Computed values

H1 In1 S1 (P-1, no. 2), Sb_S, 1 of 8 replaced; rVV10; substitution energy E_sub: 2.32 eV
Al5 W1 (P6322, no. 182), Nb_W, 1 of 6 replaced; HSE06; substitution energy E_sub: -0.72 eV
Ga3 In4 P3 Sb4 (P1, no. 1), Pb_In (site 2 of 4), 1 of 8 replaced; PET-MAD-S 1.6 (machine-learned potential); substitution energy E_sub: 0.93 eV
t-ZrO2, Au_Zr, 1 of 16 replaced; HSE06; substitution energy E_sub: 13.13 eV
P3 Se2 Te1 Y6 (P-1, no. 2), Cl_P (site 2 of 2), 1 of 9 replaced; PBEsol; substitution energy E_sub: 0.69 eV
alpha-Ga2O3 (R-3c, no. 167), Bi_Ga, 1 of 16 replaced; r²SCAN; substitution energy E_sub: 4.13 eV
AlGeP (P3m1), Pb substituting for Ge (next to 1 Al and 3 Ge), 1 in 8; r²SCAN; substitution energy E_sub: 1.21 eV
YPdAl5 (P4/mmm), In substituting for Pd, 1 in 4; r²SCAN+SOC; substitution energy E_sub: 4.07 eV
In5 Ti2 (P4/mbm, no. 127), Tl_In (site 1 of 2), 1 of 20 replaced; r²SCAN+SOC (remark: doubtful: it includes the strain energy of another functional's geometry); substitution energy E_sub: 0.46 eV
wurtzite CdS, Ir_Cd, 1 of 18 replaced; SCAN+rVV10 (remark: doubtful: it includes the strain energy of another functional's geometry); substitution energy E_sub: 3.73 eV
stibnite Sb2S3, Hf_Sb (3-fold site), 1 of 16 replaced; rVV10 (remark: doubtful); substitution energy E_sub: -2.61 eV
Ca2 Pd3 Zn1 (R-3m, no. 166), Sr_Ca, 1 of 8 replaced; MACE-MPA-0 (machine-learned potential); substitution energy E_sub: 0.35 eV
O4 Pb3 (Pbam, no. 55), Sc_Pb (site 2 of 2), 1 of 12 replaced; PBEsol; substitution energy E_sub: -4.34 eV
Al2 Cu1 O4 (I41/amd, no. 141), Fe_Al, 1 of 8 replaced; PBEsol (remark: doubtful); substitution energy E_sub: 3.60 eV
Cu1 Pd1 Sc1 Sn1 (F-43m, no. 216), Si_Sn, 1 of 8 replaced; PBEsol; substitution energy E_sub: 0.05 eV
Al4 C6 Hf2 Zr1 (R-3m, no. 166), Sn_Al (site 1 of 2), 1 of 16 replaced; LDA (remark: doubtful: it includes the strain energy of another functional's geometry); substitution energy E_sub: 2.04 eV
Ti5Te4 (I4/m), Cu substituting for Ti (12-fold site), 1 in 15; SevenNet-0 (machine-learned potential); substitution energy E_sub: 0.75 eV
Ca3Mg2Cu2As4 (P-3m1), Sc substituting for Ca (9-fold site), 1 in 9; PBEsol; substitution energy E_sub: 0.91 eV
Au1 Cu2 Ga1 Te4 (I-42m, no. 121), Si_Ga, 1 of 4 replaced; MACE-MPA-0 (machine-learned potential); substitution energy E_sub: 0.63 eV
As1 S1 (C2/m, no. 12), Br_S, 1 of 24 replaced; rVV10; substitution energy E_sub: 0.64 eV
Mo4S4Se3Te (P1), As substituting for S (site 1 of 4), 1 in 8; optPBE-vdW; substitution energy E_sub: 1.67 eV
LiAgGa2S4 (I-4), Pb substituting for Ag, 1 in 4; vdW-DF-C09 (remark: doubtful: it includes the strain energy of another functional's geometry); substitution energy E_sub: 1.79 eV
ferroelectric LiNbO3, Ga_Nb, 1 of 8 replaced; HSE06 (remark: doubtful: it includes the strain energy of another functional's geometry); substitution energy E_sub: 8.42 eV
B1 N1 (F-43m, no. 216), As_B, 1 of 27 replaced; r²SCAN-L; substitution energy E_sub: 13.08 eV